DFT results

DFT-LDA predicts that polar orthorhombic (Pca21) Hf0.5Zr0.5O2 with Ce on 25% of the cation sites (stress-free, one quasi-random Hf12Zr12Ce8O64 cell, uniform polarization reversal through the tetragonal structure) (remark: not checked against measurements) has a ferroelectric switching energy barrier of 5.0 meV per formula unit, an energy offset of the reversed-polarization state from the starting state, without dopant migration of -2.2 meV per formula unit and a spontaneous polarization P_s (half the switched charge along c) of 37.9 μC/cm².